DFT results

SiH3(NMe2) adsorbed on α-cristobalite SiO2(101) with 4.9 F per nm² (associative (non-dissociative) adsorption at 0.61 nm⁻²) was studied in r²SCAN+rVV10 (remark: not checked against measurements), where its adsorption energy (negative if bound) equals -0.40 eV.